ordered H2Mg0.5Zn0.5O2 (C2/m), copper incorporated on the magnesium sublattice, on 1 of 4 sublattice sites by PBE+D3(BJ) -> total magnetization of the cell 1 Bohr magnetons, largest on-site spin moment 0.643 Bohr magnetons
plumbous iodide (P42/mnm), (001) facet, slab thickness = 9.5 Å by GGA-PBEsol -> computed bandgap 2.15 eV [experimental value: bulk PbI2 (P-3m1): band gap 2.6 eV (300 K)]
ordered Ba0.5Ca0.5TiO3 (Pmm2) by rev-vdW-DF2 -> computed width of the largest electronic gap close to EF 2.013 eV, computed HOMO-LUMO energy gap ΔEHL 2.013 eV
CrMnAs2, (010) thin film, thickness ≈ 12 Å, indices referred to the ordered cell, V substituted for the outermost Cr by GGA-PBEsol -> workfunction 3.67 eV
Ru3Pt (Imm2) by SevenNet-0 (machine-learned potential) -> formation energy per atom 0.01 eV per atom
Bi2Te2Se (R-3m) by PBE+D3(BJ) -> unit-cell parameter a 4.296 Å, lattice constant c 29.63 Å, crystallographic density Dx 7.914 g/cm³, average nearest-neighbor distance 3.056 Å, avg. interlayer spacing 9.876 Å [experimental value: a = 4.28, c = 29.86 Å (tetradymite type, hexagonal axes), density 8.08 g/cm³ (kawazulite, calculated from X-ray cell)]
TaNb2WRu2 (P4mm), bismuth incorporated on the tantalum sublattice, on 1 of 4 sublattice sites by GGA-PBEsol -> substitution energy E_sub 2.62 eV
ordered W0.5Mo0.5Te0.5S1.5, free-standing 2D crystal by GGA-PBE (remark: doubtful) -> ionization energy 4.83 eV
TaNbO5 (P21/m), (010) surface, 9.6 Å film by GGA-PBE -> ionization energy 6.22 eV
ceria (CeO2) (Fm-3m), (111) surface, 6.3 Å film by HSEsol -> computed bandgap 3.37 eV [experimental value: bulk CeO2 (Fm-3m): band gap 3.2 eV (approximate value)]
ordered Si0.5Ge0.25Sn0.25 (R3m), (11-20) facet, 10.3-Å-thick slab passivated with hydrogen by PBE+D3(BJ) -> ionization energy 4.50 eV
TaVNb2O10 (Pm) by GGA-PBE -> formation energy per atom -2.55 eV per atom
gold, (111) thin film, ≈12 Å thick, Au → Pt substitution at the outermost Au sites by GGA-PBE -> average nearest-neighbor distance 2.860 Å, distance between the outermost atomic planes 9.267 Å, separation between a replacement atom and the closest atom in the rest of the thin film 2.848 Å
scandium orthotantalate (C2/c) by r²SCAN -> V/N 11.0 Å³/atom
ordered AlP0.2As0.6Sb0.2 (Cm), neutral arsenic vacancy defect (site 3 of 3), 30-atom simulation cell by PBE+D3(BJ) (remark: doubtful) -> total magnetization of the cell 0.000 Bohr magnetons, largest on-site spin moment 0.000 Bohr magnetons
Cu4In3Sn (Pmm2) by GGA-PBE -> formation energy per atom 0.03 eV per atom
BiSbTe3 (R3m), free-standing 2D crystal, 3-layer-thick film by r2SCAN+rVV10 (remark: doubtful) -> ionization energy 4.73 eV
RhCo3Si4 (R3), Ag substituting for Rh, under +1.6% of biaxial strain in the (0001) plane ({111} on the underlying cubic axes), 1 in 4 by PET-OMAD-S (machine-learned potential) -> substitution energy E_sub 2.99 eV
PbMnI4 (R-3m), Br substituting for I (next to 3 Mn), 1 in 16 by optB86b-vdW+U -> total magnetization of the cell 20 Bohr magnetons, largest on-site spin moment 4.622 Bohr magnetons
ordered Mg0.2Zn0.8S0.8Se0.2 (Cm), neutral selenium-on-sulfur antisite defect (site 3 of 4), 30-atom simulation cell by HSE06@PBE -> computed width of the largest electronic gap close to EF 2.799 eV, computed HOMO-LUMO energy gap ΔEHL 2.799 eV
TaW2N3 (P-6m2) by GGA-PBE -> unit-cell parameter a 2.903 Å, lattice constant c 8.680 Å
M'-type yttrium orthotantalate, neutral yttrium vacancy defect, 24-atom simulation cell by r²SCAN -> total magnetization of the cell 3 Bohr magnetons, largest on-site spin moment 0.515 Bohr magnetons
fluorite-type titanium(II) hydride, (111) facet, slab thickness = 17.9 Å by GGA-PBEsol -> workfunction 4.24 eV
ordered In0.5Ga0.5As (P3m1), (11-20) facet, slab thickness = 4.2 Å by PBE+D3(BJ) (remark: doubtful: it includes the strain energy of another functional's geometry) -> E_surf 0.53 J/m²
Si3Ge2C3 (Fmm2) by GGA-PBEsol -> V/N 13.2 Å³/atom
TiVO4 (Cmmm), (100) facet, slab thickness = 9.7 Å by GGA-PBE -> workfunction 5.80 eV
WSeTe (P-3m1), sheet, 2 layers by HSE06@PBE -> electron affinity χ 3.78 eV
PtNiGeSi (Pmn21), (100) surface, 7.0 Å film by GGA-PBEsol -> workfunction 4.84 eV
TaNb2CN2 (P3m1), chlorine incorporated on the carbon sublattice, on 1 of 4 sublattice sites by GGA-PBE -> unit-cell parameter a 3.006 Å, lattice constant c 8.784 Å, average distance from the dopant site to its 6 nearest neighbors 2.377 Å, change in average atomic volume 2.953 %
PbSnSe2 (R-3m), In substituting for Pb, 1 in 7 by HSE03 (remark: doubtful) -> total magnetization of the cell 0.008 Bohr magnetons, largest on-site spin moment 0.000 Bohr magnetons
lanthanum copper oxysulfide (P-6m2), (11-20) facet, slab thickness = 6.0 Å by PBE+U+D3 -> E_surf 0.64 J/m²
C40 TaSi2 (P6422) by SevenNet-l3i5 (machine-learned potential) -> formation energy per atom -0.47 eV per atom [experimental value: formation enthalpy -119.3 kJ/mol (298 K)]